Relaxed structures from a DFT study of SiMe3Cl adsorbed on hydroxylated tetragonal SrTiO3(001), SrO-ended, with 3.3 OH that bridge two Sr and 3.3 lattice OH per nm²

They can include metastable forms and reference structures, such as a clean host or a free molecule. Learned potentials proposed many of the starting structures, and made any amorphous part.

A slab (C3ClH25O64SiSr24Ti16), relaxed in r2SCAN+rVV10 with the first 52 atoms held:
134
Lattice="11.0046 0 0 0 11.0046 0 0 0 34" pbc="T T F"
H 7.202 3.811 5.001
H 1.052 4.454 5.002
H 1.699 9.312 5
H 6.559 9.95 5.001
O 7.132 3.881 5.954
O 1.125 4.382 5.954
O 1.627 9.383 5.953
O 6.628 9.88 5.954
H 8.071 2.937 6.75
H 2.567 8.441 6.75
H 5.689 10.823 6.749
H 0.185 5.322 6.752
O 5.189 0.32 7.47
O 8.568 2.433 7.471
O 10.689 5.822 7.472
O 3.065 7.939 7.47
Sr 2.659 0.046 7.571
O 10.838 0.168 7.592
O 2.918 2.586 7.591
Sr 0.096 2.71 7.569
Sr 5.461 2.849 7.569
Sr 2.797 5.41 7.571
Sr 8.16 5.549 7.572
O 5.336 5.67 7.591
O 8.421 8.091 7.593
Sr 5.598 8.211 7.57
Sr 10.963 8.352 7.569
Sr 8.299 10.91 7.571
O 6.912 4.096 9.231
O 1.341 4.164 9.23
O 1.41 9.598 9.231
O 6.843 9.667 9.232
Ti 10.989 0.018 9.427
O 6.875 1.38 9.446
Ti 2.769 2.735 9.428
O 9.629 4.127 9.438
Ti 5.487 5.519 9.428
O 1.373 6.882 9.445
Ti 8.273 8.237 9.431
O 4.128 9.629 9.438
Ti 5.491 0.014 9.511
O 1.373 1.379 9.488
Ti 8.268 2.739 9.513
O 4.128 4.127 9.488
Ti 10.993 5.516 9.513
O 6.875 6.882 9.488
Ti 2.765 8.243 9.513
O 9.63 9.63 9.49
O 4.135 1.363 9.721
O 9.615 1.387 9.721
O 4.112 6.889 9.72
O 9.636 6.866 9.723
Sr 2.698 0.04 11.432
Sr 0.049 2.714 11.433
Sr 5.468 2.802 11.432
O 2.59 2.907 11.431
O 8.11 2.909 11.427
O 0.147 5.349 11.431
O 5.66 5.349 11.429
Sr 2.786 5.452 11.431
Sr 8.203 5.541 11.434
Sr 5.554 8.217 11.429
Sr 10.968 8.307 11.434
O 2.607 8.415 11.432
O 8.095 8.414 11.435
O 0.158 10.85 11.434
O 5.646 10.846 11.433
Sr 8.291 10.956 11.436
O 4.133 1.361 13.147
O 9.622 1.389 13.147
O 4.119 6.893 13.142
O 9.639 6.87 13.151
Ti 5.496 0.015 13.348
Ti 8.264 2.74 13.348
Ti 10.99 5.515 13.349
Ti 2.76 8.241 13.348
Ti 10.984 0.019 13.44
O 1.374 1.378 13.384
O 6.877 1.381 13.398
Ti 2.767 2.739 13.433
O 4.124 4.128 13.359
O 9.628 4.133 13.424
Ti 5.484 5.518 13.428
O 1.375 6.878 13.406
O 6.876 6.88 13.377
Ti 8.269 8.246 13.441
O 9.631 9.629 13.376
O 4.13 9.629 13.451
O 6.911 4.097 13.622
O 1.336 4.159 13.635
O 1.414 9.596 13.634
O 6.847 9.669 13.641
Sr 2.684 0.068 15.274
O 10.838 0.149 15.281
O 2.928 2.602 15.273
Sr 0.082 2.696 15.306
Sr 5.469 2.865 15.299
Sr 2.785 5.391 15.299
O 5.328 5.649 15.269
Sr 8.166 5.554 15.287
O 8.416 8.096 15.278
Sr 5.574 8.183 15.278
Sr 10.975 8.351 15.293
Sr 8.288 10.915 15.341
O 5.221 0.345 15.394
O 8.55 2.446 15.367
O 10.698 5.829 15.396
O 3.039 7.91 15.39
H 8.062 2.956 16.095
H 0.181 5.319 16.119
H 2.577 8.463 16.096
H 5.688 10.782 16.085
O 7.155 3.898 16.914
O 1.113 4.368 16.921
O 1.711 9.446 16.933
O 6.553 9.785 16.927
H 8.893 8.881 17.577
H 10.597 9.484 17.726
H 6.398 10.081 17.826
H 7.273 3.747 17.853
H 1.027 4.418 17.874
H 1.893 9.269 17.858
C 9.716 9.109 18.265
Cl 8.719 1.116 18.401
H 10.004 8.184 18.774
Si 9.241 10.403 19.496
H 0.517 0.216 19.927
H 6.935 9.597 19.911
C 7.768 9.934 20.53
C 10.689 10.895 20.554
H 7.427 10.768 21.145
H 10.434 0.705 21.234
H 8.035 9.11 21.197
H 0.023 10.047 21.154

A slab (C3ClH25O64SiSr24Ti16), relaxed in r2SCAN+rVV10 with the first 52 atoms held:
134
Lattice="11.0046 0 0 0 11.0046 0 0 0 34" pbc="T T F"
H 7.202 3.811 5.001
H 1.052 4.454 5.002
H 1.699 9.312 5
H 6.559 9.95 5.001
O 7.132 3.881 5.954
O 1.125 4.382 5.954
O 1.627 9.383 5.953
O 6.628 9.88 5.954
H 8.071 2.937 6.75
H 2.567 8.441 6.75
H 5.689 10.823 6.749
H 0.185 5.322 6.752
O 5.189 0.32 7.47
O 8.568 2.433 7.471
O 10.689 5.822 7.472
O 3.065 7.939 7.47
Sr 2.659 0.046 7.571
O 10.838 0.168 7.592
O 2.918 2.586 7.591
Sr 0.096 2.71 7.569
Sr 5.461 2.849 7.569
Sr 2.797 5.41 7.571
Sr 8.16 5.549 7.572
O 5.336 5.67 7.591
O 8.421 8.091 7.593
Sr 5.598 8.211 7.57
Sr 10.963 8.352 7.569
Sr 8.299 10.91 7.571
O 6.912 4.096 9.231
O 1.341 4.164 9.23
O 1.41 9.598 9.231
O 6.843 9.667 9.232
Ti 10.989 0.018 9.427
O 6.875 1.38 9.446
Ti 2.769 2.735 9.428
O 9.629 4.127 9.438
Ti 5.487 5.519 9.428
O 1.373 6.882 9.445
Ti 8.273 8.237 9.431
O 4.128 9.629 9.438
Ti 5.491 0.014 9.511
O 1.373 1.379 9.488
Ti 8.268 2.739 9.513
O 4.128 4.127 9.488
Ti 10.993 5.516 9.513
O 6.875 6.882 9.488
Ti 2.765 8.243 9.513
O 9.63 9.63 9.49
O 4.135 1.363 9.721
O 9.615 1.387 9.721
O 4.112 6.889 9.72
O 9.636 6.866 9.723
Sr 2.701 0.038 11.434
Sr 0.052 2.716 11.431
Sr 5.465 2.803 11.431
O 2.596 2.911 11.431
O 8.102 2.905 11.432
O 5.658 5.347 11.432
O 0.15 5.352 11.431
Sr 2.788 5.451 11.434
Sr 8.201 5.537 11.434
Sr 5.551 8.216 11.43
Sr 10.971 8.305 11.431
O 2.604 8.409 11.431
O 8.094 8.415 11.432
O 0.157 10.85 11.43
O 5.652 10.855 11.432
Sr 8.289 10.955 11.432
O 4.141 1.368 13.148
O 9.619 1.389 13.142
O 4.117 6.893 13.146
O 9.641 6.873 13.144
Ti 5.486 0.006 13.348
Ti 10.99 0.018 13.429
O 1.377 1.38 13.368
O 6.88 1.38 13.425
Ti 2.769 2.734 13.437
Ti 8.261 2.733 13.351
O 4.127 4.129 13.376
O 9.63 4.131 13.421
Ti 5.487 5.518 13.437
Ti 10.987 5.507 13.351
O 1.377 6.883 13.42
O 6.878 6.88 13.37
Ti 2.759 8.236 13.351
Ti 8.268 8.237 13.429
O 4.128 9.633 13.427
O 9.628 9.633 13.375
O 6.914 4.096 13.634
O 1.343 4.165 13.632
O 1.411 9.599 13.625
O 6.844 9.668 13.631
Sr 2.654 0.038 15.3
O 10.852 0.17 15.267
O 2.913 2.586 15.274
Sr 0.098 2.711 15.301
Sr 5.458 2.845 15.296
Sr 2.794 5.411 15.299
Sr 8.159 5.544 15.301
O 5.338 5.671 15.274
O 8.403 8.097 15.272
Sr 5.593 8.208 15.291
Sr 10.959 8.34 15.281
Sr 8.301 10.911 15.298
O 5.194 0.314 15.398
O 8.574 2.437 15.392
O 10.689 5.816 15.383
O 3.061 7.946 15.393
H 8.073 2.933 16.116
H 0.182 5.322 16.114
H 2.553 8.442 16.114
H 5.697 10.806 16.105
O 7.131 3.872 16.912
O 1.118 4.391 16.913
O 1.605 9.377 16.908
O 6.632 9.857 16.94
H 8.982 7.872 17.518
H 10.392 10.778 17.557
H 7.198 3.801 17.866
H 1.052 4.467 17.866
H 1.678 9.298 17.862
H 6.426 9.994 17.867
H 10.661 7.417 17.951
H 8.689 10.941 18.112
C 9.681 7.698 18.348
C 9.729 10.799 18.429
H 9.321 6.846 18.931
H 10.008 0.65 19.049
Si 9.807 9.223 19.411
H 7.517 9.176 20.297
Cl 0.667 9.162 20.358
C 8.514 9.215 20.747
H 8.622 8.347 21.398
H 8.572 10.113 21.364

A slab (C3ClH25O64SiSr24Ti16), relaxed in r2SCAN+rVV10 with the first 52 atoms held:
134
Lattice="11.0046 0 0 0 11.0046 0 0 0 34" pbc="T T F"
H 7.202 3.811 5.001
H 1.052 4.454 5.002
H 1.699 9.312 5
H 6.559 9.95 5.001
O 7.132 3.881 5.954
O 1.125 4.382 5.954
O 1.627 9.383 5.953
O 6.628 9.88 5.954
H 8.071 2.937 6.75
H 2.567 8.441 6.75
H 5.689 10.823 6.749
H 0.185 5.322 6.752
O 5.189 0.32 7.47
O 8.568 2.433 7.471
O 10.689 5.822 7.472
O 3.065 7.939 7.47
Sr 2.659 0.046 7.571
O 10.838 0.168 7.592
O 2.918 2.586 7.591
Sr 0.096 2.71 7.569
Sr 5.461 2.849 7.569
Sr 2.797 5.41 7.571
Sr 8.16 5.549 7.572
O 5.336 5.67 7.591
O 8.421 8.091 7.593
Sr 5.598 8.211 7.57
Sr 10.963 8.352 7.569
Sr 8.299 10.91 7.571
O 6.912 4.096 9.231
O 1.341 4.164 9.23
O 1.41 9.598 9.231
O 6.843 9.667 9.232
Ti 10.989 0.018 9.427
O 6.875 1.38 9.446
Ti 2.769 2.735 9.428
O 9.629 4.127 9.438
Ti 5.487 5.519 9.428
O 1.373 6.882 9.445
Ti 8.273 8.237 9.431
O 4.128 9.629 9.438
Ti 5.491 0.014 9.511
O 1.373 1.379 9.488
Ti 8.268 2.739 9.513
O 4.128 4.127 9.488
Ti 10.993 5.516 9.513
O 6.875 6.882 9.488
Ti 2.765 8.243 9.513
O 9.63 9.63 9.49
O 4.135 1.363 9.721
O 9.615 1.387 9.721
O 4.112 6.889 9.72
O 9.636 6.866 9.723
Sr 2.698 0.039 11.432
Sr 0.065 2.715 11.444
Sr 5.454 2.793 11.44
O 2.606 2.901 11.44
O 8.064 2.871 11.442
O 5.662 5.344 11.436
O 0.157 5.371 11.432
Sr 2.791 5.446 11.431
Sr 8.205 5.556 11.441
Sr 5.56 8.223 11.426
Sr 10.956 8.304 11.436
O 2.569 8.387 11.417
O 8.119 8.395 11.431
O 0.154 10.864 11.436
O 5.674 10.902 11.428
Sr 8.292 10.952 11.422
O 4.109 1.321 13.163
O 9.56 1.349 13.164
O 4.099 6.867 13.158
O 9.613 6.858 13.209
O 9.652 4.111 13.332
Ti 2.764 8.259 13.323
O 4.139 9.578 13.307
Ti 5.505 0.02 13.354
Ti 10.992 0.034 13.436
O 1.352 1.406 13.384
Ti 8.296 2.798 13.354
O 4.146 4.106 13.377
Ti 0.012 5.536 13.351
Ti 5.494 5.507 13.433
O 1.348 6.893 13.41
O 6.862 6.902 13.376
Ti 8.261 8.28 13.44
O 9.667 9.604 13.371
Ti 2.804 2.725 13.464
O 6.89 9.684 13.528
O 6.81 1.395 13.599
O 6.932 4.116 13.642
O 1.423 9.615 13.629
O 1.361 4.178 13.654
Sr 5.526 8.243 15.17
Sr 2.636 0.012 15.318
Sr 8.317 0.06 15.271
O 10.849 0.18 15.279
O 2.958 2.556 15.298
Sr 0.152 2.736 15.327
Sr 2.816 5.424 15.291
Sr 8.162 5.621 15.304
O 5.348 5.657 15.276
O 8.325 8.21 15.321
Sr 10.935 8.364 15.288
O 8.669 2.596 15.366
Sr 5.571 2.853 15.439
O 10.683 5.808 15.397
O 3.04 7.956 15.366
O 5.12 10.819 15.374
H 5.696 0.227 16.099
H 8.146 3.055 16.082
H 0.193 5.331 16.121
H 2.547 8.432 16.107
O 6.701 1.023 16.929
O 1.167 4.409 16.927
O 1.587 9.331 16.934
O 7.226 4.099 16.977
H 4.688 5.732 17.398
H 7.355 3.596 17.784
H 6.557 0.862 17.862
H 1.099 4.499 17.878
H 1.687 9.28 17.886
H 3.235 6.591 18.017
C 4.126 6.022 18.297
Cl 5.731 8.768 18.251
H 3.807 5.115 18.819
H 7.241 5.737 18.799
Si 5.246 7.038 19.367
C 6.84 6.167 19.722
H 7.58 6.835 20.166
H 6.665 5.343 20.42
H 3.505 8.234 20.65
C 4.407 7.673 20.899
H 4.119 6.84 21.546
H 5.067 8.33 21.469

A slab (C3ClH25O64SiSr24Ti16), relaxed in r2SCAN+rVV10 with the first 52 atoms held:
134
Lattice="11.0046 0 0 0 11.0046 0 0 0 34" pbc="T T F"
H 7.202 3.811 5.001
H 1.052 4.454 5.002
H 1.699 9.312 5
H 6.559 9.95 5.001
O 7.132 3.881 5.954
O 1.125 4.382 5.954
O 1.627 9.383 5.953
O 6.628 9.88 5.954
H 8.071 2.937 6.75
H 2.567 8.441 6.75
H 5.689 10.823 6.749
H 0.185 5.322 6.752
O 5.189 0.32 7.47
O 8.568 2.433 7.471
O 10.689 5.822 7.472
O 3.065 7.939 7.47
Sr 2.659 0.046 7.571
O 10.838 0.168 7.592
O 2.918 2.586 7.591
Sr 0.096 2.71 7.569
Sr 5.461 2.849 7.569
Sr 2.797 5.41 7.571
Sr 8.16 5.549 7.572
O 5.336 5.67 7.591
O 8.421 8.091 7.593
Sr 5.598 8.211 7.57
Sr 10.963 8.352 7.569
Sr 8.299 10.91 7.571
O 6.912 4.096 9.231
O 1.341 4.164 9.23
O 1.41 9.598 9.231
O 6.843 9.667 9.232
Ti 10.989 0.018 9.427
O 6.875 1.38 9.446
Ti 2.769 2.735 9.428
O 9.629 4.127 9.438
Ti 5.487 5.519 9.428
O 1.373 6.882 9.445
Ti 8.273 8.237 9.431
O 4.128 9.629 9.438
Ti 5.491 0.014 9.511
O 1.373 1.379 9.488
Ti 8.268 2.739 9.513
O 4.128 4.127 9.488
Ti 10.993 5.516 9.513
O 6.875 6.882 9.488
Ti 2.765 8.243 9.513
O 9.63 9.63 9.49
O 4.135 1.363 9.721
O 9.615 1.387 9.721
O 4.112 6.889 9.72
O 9.636 6.866 9.723
Sr 2.7 0.037 11.431
Sr 0.051 2.715 11.433
Sr 5.466 2.804 11.43
O 2.594 2.911 11.429
O 8.098 2.902 11.43
O 5.66 5.349 11.434
O 0.151 5.354 11.425
Sr 2.788 5.454 11.433
Sr 8.203 5.539 11.433
Sr 5.552 8.216 11.432
Sr 10.97 8.303 11.435
O 2.603 8.41 11.434
O 8.093 8.415 11.434
O 0.157 10.848 11.434
O 5.652 10.855 11.432
Sr 8.29 10.954 11.431
O 4.136 1.368 13.141
O 9.613 1.382 13.146
O 9.634 6.868 13.142
O 4.118 6.891 13.152
Ti 5.489 0.011 13.348
Ti 8.27 2.743 13.346
Ti 10.994 5.514 13.349
Ti 10.992 0.011 13.437
O 1.374 1.377 13.371
O 6.874 1.382 13.432
Ti 2.768 2.735 13.429
O 4.13 4.128 13.372
O 9.632 4.124 13.402
Ti 5.49 5.52 13.438
O 1.376 6.879 13.414
O 6.877 6.883 13.379
Ti 2.758 8.24 13.353
Ti 8.275 8.235 13.435
O 4.124 9.63 13.428
O 9.63 9.628 13.376
O 6.918 4.099 13.637
O 1.344 4.163 13.622
O 1.406 9.592 13.641
O 6.841 9.668 13.632
Sr 2.654 0.051 15.297
O 10.84 0.17 15.275
O 2.911 2.594 15.27
Sr 0.104 2.712 15.294
Sr 5.451 2.841 15.284
Sr 2.8 5.403 15.296
Sr 8.16 5.545 15.314
O 5.345 5.663 15.278
O 8.411 8.098 15.28
Sr 5.586 8.218 15.285
Sr 10.957 8.343 15.338
Sr 8.309 10.931 15.27
O 5.174 0.315 15.389
O 8.584 2.455 15.39
O 10.693 5.799 15.36
O 3.061 7.929 15.398
H 8.058 2.939 16.102
H 0.194 5.304 16.087
H 2.575 8.443 16.12
H 5.707 10.836 16.097
O 7.109 3.837 16.946
O 1.123 4.388 16.91
O 1.665 9.411 16.913
O 6.671 9.945 16.921
H 7.398 7.621 17.323
H 0.962 4.554 17.84
H 7.251 3.624 17.87
H 1.643 9.285 17.863
H 6.489 10.064 17.854
H 7.072 5.963 17.969
C 7.157 7.027 18.214
Cl 10.317 7.001 18.454
H 6.187 7.362 18.594
H 8.605 9.811 18.987
Si 8.5 7.399 19.432
C 8.536 9.199 19.889
H 7.621 9.48 20.418
H 9.385 9.433 20.534
H 8.524 5.244 20.635
C 8.466 6.294 20.927
H 7.535 6.437 21.483
H 9.298 6.506 21.6

A slab (C3ClH25O64SiSr24Ti16), relaxed in r2SCAN+rVV10 with the first 52 atoms held:
134
Lattice="11.0046 0 0 0 11.0046 0 0 0 34" pbc="T T F"
H 7.202 3.811 5.001
H 1.052 4.454 5.002
H 1.699 9.312 5
H 6.559 9.95 5.001
O 7.132 3.881 5.954
O 1.125 4.382 5.954
O 1.627 9.383 5.953
O 6.628 9.88 5.954
H 8.071 2.937 6.75
H 2.567 8.441 6.75
H 5.689 10.823 6.749
H 0.185 5.322 6.752
O 5.189 0.32 7.47
O 8.568 2.433 7.471
O 10.689 5.822 7.472
O 3.065 7.939 7.47
Sr 2.659 0.046 7.571
O 10.838 0.168 7.592
O 2.918 2.586 7.591
Sr 0.096 2.71 7.569
Sr 5.461 2.849 7.569
Sr 2.797 5.41 7.571
Sr 8.16 5.549 7.572
O 5.336 5.67 7.591
O 8.421 8.091 7.593
Sr 5.598 8.211 7.57
Sr 10.963 8.352 7.569
Sr 8.299 10.91 7.571
O 6.912 4.096 9.231
O 1.341 4.164 9.23
O 1.41 9.598 9.231
O 6.843 9.667 9.232
Ti 10.989 0.018 9.427
O 6.875 1.38 9.446
Ti 2.769 2.735 9.428
O 9.629 4.127 9.438
Ti 5.487 5.519 9.428
O 1.373 6.882 9.445
Ti 8.273 8.237 9.431
O 4.128 9.629 9.438
Ti 5.491 0.014 9.511
O 1.373 1.379 9.488
Ti 8.268 2.739 9.513
O 4.128 4.127 9.488
Ti 10.993 5.516 9.513
O 6.875 6.882 9.488
Ti 2.765 8.243 9.513
O 9.63 9.63 9.49
O 4.135 1.363 9.721
O 9.615 1.387 9.721
O 4.112 6.889 9.72
O 9.636 6.866 9.723
Sr 2.704 0.033 11.44
Sr 8.303 0.003 11.428
Sr 0.049 2.729 11.438
Sr 5.471 2.803 11.439
O 2.588 2.894 11.419
O 8.083 2.878 11.42
O 0.146 5.391 11.422
Sr 2.776 5.449 11.431
O 5.681 5.367 11.419
Sr 8.211 5.508 11.447
Sr 5.504 8.206 11.441
Sr 0.008 8.295 11.444
O 2.607 8.406 11.424
O 0.148 10.836 11.425
O 5.676 10.845 11.449
O 8.059 8.426 11.477
O 9.613 1.384 13.145
O 4.096 6.874 13.121
O 4.143 1.343 13.186
O 9.606 6.907 13.169
O 1.374 1.381 13.335
O 4.117 4.104 13.306
O 9.633 4.135 13.304
Ti 8.254 8.254 13.332
Ti 0.012 0.022 13.425
Ti 2.776 2.735 13.412
Ti 8.288 2.795 13.359
Ti 5.486 5.514 13.437
Ti 10.992 5.526 13.372
O 1.35 6.895 13.421
Ti 2.788 8.237 13.366
O 4.131 9.617 13.406
O 9.615 9.631 13.39
Ti 5.519 10.99 13.366
O 6.881 1.369 13.47
O 6.87 6.904 13.466
O 6.913 4.1 13.607
O 1.33 4.176 13.613
O 1.417 9.602 13.619
O 6.861 9.64 13.701
Sr 8.378 0.079 15.188
O 5.247 5.568 15.223
Sr 2.666 0.05 15.303
O 10.889 0.186 15.261
O 2.872 2.598 15.258
Sr 0.149 2.725 15.332
Sr 5.407 2.801 15.268
Sr 2.79 5.385 15.326
Sr 0.008 8.345 15.327
O 5.196 0.22 15.447
O 8.651 2.577 15.359
O 10.647 5.773 15.36
O 3.054 7.921 15.379
O 8.521 8.081 15.413
Sr 8.052 5.509 15.503
Sr 5.58 8.145 15.477
H 8.078 2.929 16.127
H 0.16 5.309 16.104
H 2.583 8.443 16.12
H 8.055 8.562 16.128
H 5.804 10.808 16.105
O 6.984 3.615 16.864
O 1.104 4.428 16.915
O 1.698 9.388 16.895
O 7.022 9.858 16.854
H 6.905 4.086 17.699
H 9.178 1.02 17.812
Cl 6.686 6.7 17.799
H 1.02 4.512 17.866
H 1.723 9.309 17.851
H 10.021 9.44 17.914
H 7.56 1.621 18.188
H 9.045 7.997 18.349
Si 7.662 10.088 18.344
C 8.297 0.858 18.45
C 9.222 9.053 18.561
H 8.636 1.067 19.47
H 9.6 9.135 19.584
H 5.563 10.467 19.584
H 6.076 8.773 19.696
C 6.426 9.806 19.709
H 6.859 10.013 20.69

A slab (C3ClH25O64SiSr24Ti16), relaxed in r2SCAN+rVV10 with the first 52 atoms held:
134
Lattice="11.0046 0 0 0 11.0046 0 0 0 34" pbc="T T F"
H 7.202 3.811 5.001
H 1.052 4.454 5.002
H 1.699 9.312 5
H 6.559 9.95 5.001
O 7.132 3.881 5.954
O 1.125 4.382 5.954
O 1.627 9.383 5.953
O 6.628 9.88 5.954
H 8.071 2.937 6.75
H 2.567 8.441 6.75
H 5.689 10.823 6.749
H 0.185 5.322 6.752
O 5.189 0.32 7.47
O 8.568 2.433 7.471
O 10.689 5.822 7.472
O 3.065 7.939 7.47
Sr 2.659 0.046 7.571
O 10.838 0.168 7.592
O 2.918 2.586 7.591
Sr 0.096 2.71 7.569
Sr 5.461 2.849 7.569
Sr 2.797 5.41 7.571
Sr 8.16 5.549 7.572
O 5.336 5.67 7.591
O 8.421 8.091 7.593
Sr 5.598 8.211 7.57
Sr 10.963 8.352 7.569
Sr 8.299 10.91 7.571
O 6.912 4.096 9.231
O 1.341 4.164 9.23
O 1.41 9.598 9.231
O 6.843 9.667 9.232
Ti 10.989 0.018 9.427
O 6.875 1.38 9.446
Ti 2.769 2.735 9.428
O 9.629 4.127 9.438
Ti 5.487 5.519 9.428
O 1.373 6.882 9.445
Ti 8.273 8.237 9.431
O 4.128 9.629 9.438
Ti 5.491 0.014 9.511
O 1.373 1.379 9.488
Ti 8.268 2.739 9.513
O 4.128 4.127 9.488
Ti 10.993 5.516 9.513
O 6.875 6.882 9.488
Ti 2.765 8.243 9.513
O 9.63 9.63 9.49
O 4.135 1.363 9.721
O 9.615 1.387 9.721
O 4.112 6.889 9.72
O 9.636 6.866 9.723
Sr 2.703 0.035 11.438
Sr 0.054 2.7 11.448
Sr 5.458 2.752 11.433
O 2.611 2.903 11.432
O 0.118 5.318 11.401
Sr 2.763 5.452 11.438
Sr 8.256 5.546 11.438
Sr 5.534 8.254 11.441
Sr 10.991 8.311 11.44
O 2.641 8.423 11.424
O 8.06 8.399 11.415
O 0.159 10.863 11.437
O 5.639 10.874 11.425
Sr 8.287 10.96 11.443
O 8.096 2.924 11.452
O 5.677 5.331 11.479
O 9.658 6.892 13.116
O 4.149 1.391 13.162
O 9.627 1.429 13.201
O 1.466 6.806 13.245
O 4.19 6.893 13.212
Ti 0.001 5.514 13.344
Ti 5.521 5.503 13.334
O 9.58 9.678 13.307
O 1.393 1.326 13.391
O 6.877 1.385 13.433
Ti 2.743 2.727 13.438
Ti 8.252 2.756 13.37
O 4.125 4.152 13.416
O 6.897 6.843 13.437
Ti 2.717 8.218 13.376
Ti 8.296 8.237 13.415
O 4.088 9.655 13.415
Ti 5.47 10.985 13.353
O 9.603 4.168 13.472
Ti 10.975 10.976 13.457
O 1.313 4.104 13.583
O 6.806 9.656 13.584
O 6.883 4.117 13.707
O 1.355 9.523 13.661
Sr 5.41 2.737 15.227
O 8.404 8.196 15.225
Sr 2.657 0.048 15.309
O 10.808 0.112 15.293
O 2.881 2.602 15.279
Sr 0.062 2.651 15.308
Sr 2.706 5.382 15.318
O 10.925 5.887 15.255
Sr 5.58 8.237 15.297
Sr 8.254 10.903 15.295
O 5.18 0.264 15.382
O 8.519 2.454 15.447
Sr 8.381 5.67 15.415
O 3.005 7.911 15.371
O 5.244 5.715 15.479
Sr 10.893 8.392 15.681
H 0.257 5.287 16.05
H 7.996 3.016 16.067
H 5.811 5.204 16.102
H 2.578 8.457 16.116
H 5.667 10.803 16.149
O 6.917 4.112 16.792
O 0.952 4.358 16.888
O 6.601 9.907 16.896
O 1.787 9.453 16.964
H 0.649 4.656 17.752
H 6.657 9.822 17.849
Cl 9.611 6.804 17.892
H 1.852 9.331 17.913
H 5.641 1.554 18.021
H 4.385 2.814 18.054
Si 6.678 3.821 18.384
C 5.336 2.494 18.5
H 8.6 2.275 18.66
H 5.178 5.756 18.792
H 9.032 3.945 19.073
C 8.251 3.184 19.16
C 6.1 5.373 19.243
H 6.87 6.145 19.157
H 5.111 2.245 19.541
H 8.129 2.95 20.221
H 5.902 5.211 20.305
